Computed values

Compound; Space group; System; Method; Remark; Result
ZrPbNAs; No. 156; -; rev-vdW-DF2; -; "density of states N(E) averaged over approximately E_F ± 0.2 eV 0.418 states/eV per atom; Fermi velocity averaged over the Fermi surface 6.866 10⁵ m/s"
Au4BeS6; No. 166; -; RPBE+D3; doubtful: it includes the strain energy of another functional's geometry; E_form -0.02 eV/atom
TaSiC2; P63mc; -; r²SCAN; doubtful: it includes the strain energy of another functional's geometry; E_form 0.00 eV/atom
SnGe2N4; No. 74; biaxially strained by -0.75% in the (001) plane; GGA-PBE; -; theoretical energy gap 0.59 eV
In3B5N8; No. 156; -; LDA; -; density of states N(E) averaged over approximately E_F ± 0.4 eV 0.252 states/eV per atom
BiLiMg; No. 129; -; GGA-PBEsol; -; E_form -0.40 eV/atom
ordered In0.2Ga0.6Al0.2Sb; No. 160; biaxially strained by -1% in the (0001) plane; PET-OMAD-S+D3(BJ) (machine-learned potential); -; "strain energy E_s 1.925 meV per atom; average of the two in-plane principal stresses (tension taken as positive) -1.078 GPa"
Co2FeMn; No. 44; biaxially strained by +1.2% in the (001) plane; GGA-PBEsol; -; theoretical energy gap 0.00 eV
ScCuS2; P3m1; at 6 GPa; GGA-PBE; -; volume change -5.978 %
CSi5; P-6m2; +1% biaxial strain in the (0001) plane; revTPSS; -; density of states N(E) averaged over approximately E_F ± 0.4 eV 0.124 states/eV per atom
Ta2S5; No. 12; -; SevenNet-l3i5 (machine-learned potential); -; E_form -0.69 eV/atom
ordered Ge2.5Si0.5N4; No. 166; biaxially strained by +0.75% in the (11-20) plane; PET-MAD-S 1.6+D3(BJ) (machine-learned potential); -; average volume per atom 9.6 A^3/atom
ReMo2WS8; No. 44; biaxially strained by +0.8% in the (010) plane; PBE+D3(BJ); -; "d_max from Mo to its first coordination shell 2.405 Å; out-of-plane strain ε_⊥ for the (010) orientation -0.344 %"
V3ZrN4; No. 221; keeping the Hf3ZrN4 lattice; GGA-PBEsol; -; bulk modulus K 83 GPa
NiPt2CoSi4; No. 6; -; GGA-PBEsol; -; density of states N(E) averaged over approximately E_F ± 0.2 eV 0.259 states/eV per atom
NbSi3C2Ge2; P3m1; -; rev-vdW-DF2; -; "theoretical density 4.925 g/cm³; mean nearest-neighbor separation 2.149 Å; unit-cell parameter a 3.062 Å; unit-cell parameter c 28.78 Å; average Nb-site bond length (first coordination sphere) 2.847 Å"